MnCo₂InC (No. 123) by r²SCAN => field gradient Vzz (C) -0.83 ×10²¹ V/m², field gradient's asymmetry (C) 0.28
LaY₂Te₃ (No. 164) by r²SCAN+rVV10 => field gradient Vzz (La) -0.64 ×10²¹ V/m², field gradient's asymmetry (La) 0.00, quadrupole coupling size (La) 3.19 MHz, highest NQR line (La) 0.683 MHz, field gradient Vzz (Y) -0.01 ×10²¹ V/m²
alpha″-Fe₈N by r²SCAN => field gradient Vzz (N) -1.78 ×10²¹ V/m², field gradient's asymmetry (N) 0.00, quadrupole coupling size (N) 0.880 MHz, highest NQR line (N) 0.660 MHz
YInWO₆ (No. 102) by r²SCAN => field gradient Vzz (Y) 6.69 ×10²¹ V/m², field gradient's asymmetry (Y) 0.75, field gradient Vzz (In) 2.83 ×10²¹ V/m², field gradient's asymmetry (In) 0.88, quadrupole coupling size (In) 52.8 MHz, highest NQR line (In) 8.22 MHz